crystal	space group	system	functional	remark	result
Langmuir–Hinshelwood reaction Pt(CH₂CHCH₂)₂* + H* → Pt(CH₂CHCH₂)* + CH₃CHCH₂* on the Si termination of PtSi(011) (axis convention b < a < c)	-	-	harmonic transition-state theory on rev-vdW-DF2	this method missed its lab check on barriers; the saddle is only one stage's, and another may be higher; DFT didn't follow the whole path	log10 of the forward rate constant in s⁻¹ (200 °C, per site at unit coverages) -6.2; log10 of the forward rate constant in s⁻¹ (300 °C, per site at unit coverages) -2.9; log10 of the forward rate constant in s⁻¹ (400 °C, per site at unit coverages) -0.6; log10 of the backward rate constant in s⁻¹ (300 °C, per site at unit coverages) -3.3
As dangling bond (backed by one As, one Ga and one In) with added F near the interface of Al2O3 on As-terminated In0.5Ga0.5As(001)	-	1.3 Å into the In0.5Ga0.5As from interface 2, the lower As-terminated (001) face of In0.5Ga0.5As against Al2O3	DFT-HSE06	one site in one model; one charge is only metastable; a lower structure may be missing; the passivant doesn't stay bonded at the defect; the defect moves or rebonds away from this site; a nearby site is lower; a lower state of another sort isn't counted; this method missed its lab check	transition level above valence band of In0.5Ga0.5As (0/-1) -0.23 eV
ZrSb	P213	r2SCAN structure	LAK	-	ballistic conductance per area (across the (001) plane) 0.399 ×10¹⁵ S/m²; ballistic conductance per area (across the (110) plane) 0.388 ×10¹⁵ S/m²; ballistic conductance per area (across the (111) plane) 0.400 ×10¹⁵ S/m²
Si(001)-(2×1):H with a single Ge atom directly beneath the reaction site	-	reaction H* + H* → H2(g) (recombinative desorption) at the two atoms of one dimer (Si-H and Si-H), 2.36 nm² cell	RPBE//r2SCAN+rVV10	not checked against measurements	reaction energy (to the separated products) 1.83 eV; reaction energy (to the adsorbed products, before desorption) 1.84 eV; desorption energy of the gaseous product -0.02 eV